DFT results

Q: What does RPBE on r²SCAN geometries give for a molybdenum atom occupying a tantalum lattice site in Ta2C (tantalum hemicarbide) (#164) (rich limits from the elemental reference phases or the onset of spontaneous vacancy formation, neglecting secondary compound phases) (remark: not checked against measurements)?
A: The solution energy (Ta-rich, Mo from bulk Mo) is 0.79 eV and the solution energy (C-rich, Mo from bulk Mo) is -0.20 eV.

Task: estimate the rev-vdW-DF2 on r²SCAN+rVV10 geometries result for one Ne atom in a-SiOCN (11 at.% H, Si40O40N18C10H14 supercell) (lowest-energy site in one cell, centered 2.91 Å from the nearest atom of the pristine glass, shortest contact Ne–H 2.91 Å) (remark: not checked against measurements; the glass is a bond-switching model).
Answer: solution energy (from the free gas, negative if bound) -0.12 eV

Q: What does DD-PBE0 on r²SCAN geometries give for an Cu atom inserted into amorphous Ge2As3Se5 (charge state 0, averaged over the lowest-energy site in each cell) (remark: not checked against measurements; a learned potential made the glass; the guest binds to a flaw of the glass in some cells; charge or spin leaves the guest in some cells)?
A: The solution energy (against a free Cu atom) is -2.98 eV.

Q: What does PBEsol on r²SCAN geometries give for a palladium atom occupying an aluminum lattice site in RuAl (ruthenium aluminide) (#221) (rich limits from the elemental reference phases or the onset of spontaneous vacancy formation, neglecting secondary compound phases) (remark: not checked against measurements)?
A: The solution energy (Ru-rich, Pd from bulk Pd) is 0.91 eV and the solution energy (Al-rich, Pd from bulk Pd) is 2.16 eV.